Simulation summary

We ran r2SCAN-D4//ωB97X-D3(BJ) on the gas-phase dissociation InBr3(NHMe2) → InBr3 + HNMe2 (remark: not checked against measurements) and found that its bond dissociation energy at 0 K is 1.41 eV.

When the gas-phase dissociation Mo(vinyl)F5 → MoF5 + C2H3 is calculated with B2GP-PLYP-D3(BJ)//ωB97X-D3(BJ) (remark: not checked against measurements), the bond dissociation energy at 0 K is 1.48 eV.